Calculated properties

Crystal; Space group; Case; Method; Remark; Result; lab value
CMn2; P-3m1, no. 164; -; MS0; -; "density of states within about 0.2 eV of the Fermi level 0.635 states/eV per atom; mean Fermi velocity 3.291 10⁵ m/s; spin polarisation near the Fermi level -23.67 %; largest spin moment on one atom 2.636 μB"; -
Ni3Sn; Fm-3m, no. 225; at 16 GPa; DFT (PBEsol); -; "density of states within about 0.2 eV of the Fermi level 0.621 states/eV per atom; mean Fermi velocity 5.127 10⁵ m/s"; -
YIrAl6; P4/mmm, no. 123; -; r²SCAN-L; -; density of states within about 0.2 eV of the Fermi level 0.336 states/eV per atom; -
TiCo4Al3; P4/mmm, no. 123; -; DFT (PBEsol); -; density of states within about 0.2 eV of the Fermi level 0.601 states/eV per atom; -
Ca4AgSnN2; Amm2, no. 38; -; rSCAN; -; density of states within about 0.2 eV of the Fermi level 0.248 states/eV per atom; -
NbMo7; P4/mmm, no. 123; at 20 GPa; revTPSS; -; density of states within about 0.2 eV of the Fermi level 0.514 states/eV per atom; -
A15 Cr3Rh; Pm-3n, no. 223; +4.5% shear strain between [110] and [001]; DFT (PBEsol); -; "density of states within about 0.2 eV of the Fermi level 1.598 states/eV per atom; energy relative to the unstrained cell 6.160 meV/atom; shear stress 3.547 GPa"; -
TaV2Ge2; P4/mbm, no. 127; +2% uniaxial strain along [100], other dimensions held; LAK; -; "density of states within about 0.2 eV of the Fermi level 0.677 states/eV per atom; energy relative to the unstrained cell 1.431 meV/atom; uniaxial stress, positive in tension 3.375 GPa"; -
Pd2Te3; R-3, no. 148; -; DFT (r2SCAN); -; density of states within about 0.2 eV of the Fermi level 0.486 states/eV per atom; -
cubic Laves phase TaCo2; -; -; BLYP; -; "density of states within about 0.2 eV of the Fermi level 1.424 states/eV per atom; spin polarisation near the Fermi level -21.93 %; largest spin moment on one atom 0.381 μB"; -
L12-ordered Fe3Pt; -; spins up-up-down; PBEsol+SOC; -; "density of states within about 0.2 eV of the Fermi level 1.629 states/eV per atom; largest spin moment on one atom 2.360 μB; largest orbital moment on one atom, in size 0.100 μB; energy relative to the parallel start 93.51 meV per Fe atom"; Fe3Pt (ordered fcc, Pm-3m): ordered moment = 2.7 μB (for Fe)
ScPt6Ag; P4/mmm, no. 123; +1.6% biaxial strain in the (001) plane, other dimensions held; DFT (r2SCAN); -; "density of states within about 0.2 eV of the Fermi level 0.949 states/eV per atom; energy relative to the unstrained cell 11.30 meV/atom; mean in-plane stress, positive in tension 6.846 GPa"; -
Ca2Pd3As; R-3m, no. 166; on the lattice of Ca2Ni3As; DFT (r2SCAN); -; density of states within about 0.2 eV of the Fermi level 0.387 states/eV per atom; -
Ca3Y; Cmmm; at 6 GPa; optB88-vdW; -; "density of states within about 0.2 eV of the Fermi level 1.530 states/eV per atom; mean Fermi velocity 1.648 10⁵ m/s"; -
Ti2Nb2MoNi; P4mm; -; DFT (r2SCAN); -; density of states within about 0.2 eV of the Fermi level 1.010 states/eV per atom; -
SnSTe; Aem2; -; DFT (LDA); -; density of states within about 0.2 eV of the Fermi level 0.339 states/eV per atom; -
HfFeAuSi2; I-4m2, no. 119; -; r²SCAN-L; -; density of states within about 0.2 eV of the Fermi level 0.577 states/eV per atom; -
Ta4Pt5Pd; P4/mmm, no. 123; +4.5% uniaxial strain along [100]; r²SCAN+rVV10; -; "density of states within about 0.2 eV of the Fermi level 0.696 states/eV per atom; uniaxial stress, positive in tension 10.05 GPa"; -
Nb6InSn; Pm-3; -; v2-sregTM; -; density of states within about 0.2 eV of the Fermi level 1.510 states/eV per atom; -
ZrZnPbAl; Pmmm, no. 47; -2.4% biaxial strain in the (001) plane; LDA (VWN); -; "density of states within about 0.2 eV of the Fermi level 0.433 states/eV per atom; mean Fermi velocity 5.685 10⁵ m/s"; -
CsCl-type USb; -; -; DFT (PBEsol); -; "density of states within about 0.2 eV of the Fermi level 2.448 states/eV per atom; mean Fermi velocity 1.220 10⁵ m/s; spin polarisation near the Fermi level 82.26 %; shear modulus (Hill average) 30.59 GPa; Young's modulus (Hill average) 82.78 GPa; elastic constant C11 130.4 GPa"; -
Fe2Co; P-3m1, no. 164; -1.2% biaxial strain in the (0001) plane; TM; -; "density of states within about 0.2 eV of the Fermi level 0.536 states/eV per atom; mean Fermi velocity 4.739 10⁵ m/s; spin polarisation near the Fermi level -38.53 %; largest spin moment on one atom 2.514 μB"; -
NbCoCu4; F-43m, no. 216; +3% biaxial strain in the (001) plane; DFT (LDA); doubtful: the average over energy may be far from the value at the Fermi level itself, and can even change the other way; density of states within about 0.2 eV of the Fermi level 0.411 states/eV per atom; -
Mg6Rh2Pt; P-3m1, no. 164; +1% biaxial strain in the (0001) plane; SCAN; -; density of states within about 0.2 eV of the Fermi level 0.276 states/eV per atom; -